Calculated properties

Calculations on the gas-phase dissociative ionization e⁻ + SbH2(NHMe) → SbH2 + NHMe⁺ (rearranged) + 2 e⁻ with r2SCAN-D4//ωB97X-D3(BJ) (remark: not checked against measurements) yield a thermochemical threshold energy at 0 K of 8.27 eV.